Computed values

Crystal, Space group, Theory, Film's extinction coefficient k at 193 nm, Film's refractive index n at 193 nm, Thickness for an optical density of 3 at 193 nm [nm]
Rh12Ag3In14, P-3m1, "r2SCAN, with independent particles", 1.95, 2.08, 54